formula  system  theory  remark  activation energy of the vacancy hop relative to that of Zr itself (difference in barriers minus vacancy binding) [eV]
indium in place of an zirconium atom in amorphous Cu50Zr50  mean over sites  PBEsol on r²SCAN geometries  the same calculation in r2SCAN missed its lab check; a learned potential made the glass; only 1 site gave a value; sites were chosen for an easy hop of the host's atom  0.26
boron in place of an zirconium atom in amorphous Ru50Zr50  mean over sites  RPBE on r²SCAN geometries  the same calculation in r2SCAN missed its lab check; a learned potential made the glass; some hops differ from the host atom's; only 1 site gave a value; sites were chosen for an easy hop of the host's atom  0.48
Pd on Zr's site in amorphous Zr41Si11N48  mean over sites  DFT (r2SCAN)  not checked against measurements; a learned potential made the glass; some hops differ from the host atom's; other atoms move most in some hops; some hops don't start from their lowest state; sites were chosen for an easy hop of the host's atom  -1.37